Calculated properties

When Cu2MgSiS4 (space group Pmn21) (gap: HSE06, wavelength: 589, thickness: 500) is calculated with r2SCAN with independent particles and HSE06's gap, at 589 nm, the refractive index at 589 nm (for photon energies below the direct gap) is 2.50 and the birefringence Δn at 589 nm for a photon energy below the direct gap is 0.070.
We ran r2SCAN meta-GGA on Al$_{6}$Ta$_{18}$C$_{12}$O (space group P$\bar{6}$2m) (ISPIN = 1) and found that its calculated density is 12.44 g/cm^3, its cohesive energy (E$_{coh}$) is 7.73 eV atom⁻¹ and its N(E$_{F}$) is 0.105 per eV per atom.